Task: estimate the optB88-vdW//rev-vdW-DF2 result for the surface reaction Ta(CH3O)4(NH)* → Ta(CH3O)3(NH)* + CH3O* on the N termination of ε-phase TaN(10-11) (remark: the same calculation in rev-vdW-DF2 missed its lab check; the barrier may be too low, as DFT didn't follow the whole path).
Answer: ETS − EIS, with the adsorbed reactant as initial state 0.12 eV

Q: What does RPBE//rev-vdW-DF2 give for AlH(CH3)2 adsorbed on Al-terminated γ-TiAl(110) precovered with 10.2 CH3 per nm² (cell cross-section 1.37 nm^2) (remark: the same calculation in rev-vdW-DF2 missed its lab check on clean surfaces; the surface itself rearranges; an adsorbed state may be short-lived; it may split as it lands; the layer has a lower arrangement that the search missed; may include a further rebuilding of the surface; it binds differently on the clean surface)?
A: The shift in adsorption energy vs. the clean surface (positive if weaker) is 0.97 eV.

Q: What does r²SCAN on r²SCAN+rVV10 geometries give for a C atom (bonded to 3 H and C; one of 12 alike) of intact adsorbed Hf(OtBu)4 on bare Mo(110) (coverage 0.65 per nm²)?
A: The initial-state Bader charge of C (no core hole) is 0.06 e, the Bader charge of C with the core hole (hole charge included) is -1.12 e, the adsorbate's uptake of Bader electrons in response to core ionisation (overstates the charge transfer) is 0.53 and the initial-state C 1s CLS range over like atoms (max − min) is 0.82 eV.

Task: estimate the transition-state theory on r²SCAN+rVV10 with PBEsol's prefactor result for a single Al atom adsorbed at the B step edge (triangular microfacet) of Ru(0001) (remark: this method missed its lab check on barriers; the slab's magnetism may be an artefact).
Answer: terrace hopping rate per path at 25 °C 8.9e+08 s⁻¹, terrace hopping rate per path at 100 °C 4.8e+09 s⁻¹, terrace hopping rate per path at 250 °C 3.2e+10 s⁻¹ and terrace hopping rate per path at 400 °C 9.4e+10 s⁻¹

Task: estimate the r²SCAN+rVV10 result for one Cl2 molecule in B/P co-doped amorphous silica (3 B and 2 P per 14 Si, Si28B6P4O75 supercell) (at one cell's bottleneck, in a ring of 8 Si, 1 B, 2 P and 11 O atoms, centred 1.82 Å from the nearest atom of the undisturbed glass, closest contact Cl to O 2.68 Å, at the transition state) (remark: the glass is a bond-switching model).
Answer: highest harmonic vibrational wavenumber of the guest in the rigid glass 570 cm^-1, 2nd highest harmonic vibrational wavenumber of the guest in the rigid glass 210 cm^-1, harmonic wavenumber ν̃ of the 3rd highest guest mode in a rigid glass matrix 150 cm^-1, 4th highest harmonic eigenfrequency of the guest with the glass immobilised 120 cm^-1 and 5th highest harmonic eigenfrequency of the guest with the glass immobilised 80 cm^-1

Task: estimate the RPBE//rev-vdW-DF2 result for the reaction HfCpNCl2* → HfCpNCl* + Cl* on Hf/N-terminated HfN(100) (remark: this method puts whole depositions too far uphill).
Answer: energy change of the surface reaction, each species adsorbed on its own -0.48 eV

Task: estimate the r²SCAN molecular dynamics result for one impact of a neutral 25 eV F atom on adsorbate-free monoclinic HfO2(-111) (normal incidence, impact line 0.80 Å from an O atom 1.2 Å below the top and 1.59 Å from a Hf atom 1.2 Å below the top, slab at 0 K) (remark: not checked against measurements; one trajectory, not a mean).
Answer: relaxed vertical depth of the F left in or on the host, below its highest atom, negative above 2.5 Å, number of lost slab bonds between the atoms that remain, after relaxing 3 and number of bonds formed in the slab between the remaining atoms after relaxation 2

Task: estimate the HSE06 (relaxed in HSE06) result for F on O's site in amorphous In-Ga-Zn oxide (In:Ga:Zn = 4:2:3) (at an O site originally bonded to Ga at 1.82 Å, Zn at 1.97 Å, Zn at 2.02 Å, In at 2.26 Å) (remark: a learned potential made the glass; not checked against measurements; one site in one model).
Answer: Fermi level, counted upwards from the conduction band minimum, at which the ion takes two electrons and parts into a neutral O vacancy and a distant ion (charge +1) 0.48 eV

Q: What does B3LYP-D4/C-PCM give for the fourth transition state in the aqueous cleavage of the Si-O bond of Si(CF3)(OH)2-OSiH3 (a cluster model of a low-k film or a silane's monolayer) by water (3 further explicit waters, in pure water, associative path; at this point: Si-O breaks)?
A: The Si–O(leaving group) distance is 2.305 Å and the imaginary-mode frequency νi (magnitude) is 129 cm^-1.

Task: estimate the HSE06 on r²SCAN geometries result for a Ga atom (bonded to 4 O; to 5 O without the defect; 3.95 Å from the defect) at an O vacancy holding one H (charge +1; as H on metal; the missing O was bonded to 1 In and 2 Ga; nearest metals Ga at 1.7 Å, Ga at 1.8 Å, In at 2.6 Å, Ga at 3.3 Å and In at 3.7 Å) in amorphous In-Ga oxide (In:Ga = 1:5) (remark: such values missed their lab check; a learned potential made the glass).
Answer: C_Q(⁷¹Ga) -18.9 MHz

Task: estimate the rev-vdW-DF2//r²SCAN+rVV10 result for the reaction Cl* + H* → HCl(g) (recombinative desorption) at neighbouring atoms of two dimers in one row (Ge-Cl and Ge-H) on otherwise clean Ge(001) 2×1 surface with one substitutional P atom dimerised with the first atom (periodic surface cell, 2.56 nm²) (remark: not checked against measurements).
Answer: reaction energy with products at infinite separation 1.71 eV, reaction energy to the adsorbed products, before desorption 1.38 eV and product desorption energy 0.33 eV

Q: What does binary-encounter-Bethe (BEB) theory on Hartree-Fock orbitals with an ωB97M-V threshold give for gaseous CoMe(CO)2 (name: dicarbonyl(methyl)cobalt) (remark: not checked against measurements; its ionization threshold is unsure)?
A: The total electron-impact ionization cross section at 10 eV is 0.323 Å², the total electron-impact ionization cross section at 12 eV is 0.752 Å² and the total electron-impact ionization cross section at 15 eV is 1.51 Å².

Task: estimate the rev-vdW-DF2 result for the band of the umbrella of CH3 bonded to Si (3 modes per cell) at the reacting site before the step O-SiMe3* + [AlMe2(OiPr)]2 → O-Al2Me3(OiPr)2* + SiMe4 (earlier: SiMe3(NMe2) binds at O-H and loses NMe2 as HNMe2) on α-cristobalite SiO2(101) with 4.9 single silanols per nm² (1.6 nm² cell) (remark: such values missed their lab check in r2SCAN+rVV10).
Answer: mean harmonic wavenumber weighted by IR intensity 1243 cm^-1

Q: What does r²SCAN on HSE06 geometries give for a Cd_{Si} center in zincblende Si0.5Ge0.5 (space group F-43m) (an ordered alloy, charge 0, spin 1, about C3v symmetry, nucleus: Si with 4 Ge at 2.37 to 2.41 Å, 4.79 Å from the atom with the most spin, mean of 3 alike) (remark: the ground state is unsure; probably depends on the cell's size)?
A: The Voronoi spin population of the atom is 0.015 electrons.

Task: estimate the PBEsol + Kubo-Greenwood result for random substitution of copper by hafnium in cubic Cu (space group Fm-3m) (c = 12.0/100 per lattice site, no phonons, direction-averaged).
Answer: ρ0 106 uOhm cm and residual electrical resistivity normalized by defect concentration 8.8 μΩ cm per % of sites

Q: What does r²SCAN ΔSCF on r²SCAN+rVV10 geometries give for a C atom (bonded to H and 2 O, and to Al of the surface) of intact adsorbed HCOOH on pristine Al(111) (θ = 0.91 nm⁻²) (remark: its lab check passed, but had no case like this)?
A: The C 1s binding energy (referenced to the Fermi level, calibrated to one measured line) is 286.44 eV.